Simulation summary

| formula | space group | functional | elastic stiffness coefficient c44 [GPa] | VRH Poisson's ratio | empirical Vickers hardness estimate [GPa] | longitudinal sound velocity vl (polycrystalline) [km s⁻¹] | S-wave velocity of the polycrystalline material [km s⁻¹] | θD^el [K] |
|---|---|---|---|---|---|---|---|---|
| Al2As7Ga6Sb | P3m1, #156 | MACE-MPA-0 (machine-learned potential) | 25.62 | 0.299 | 4.639 | 4.736 | 2.537 | 291.2 |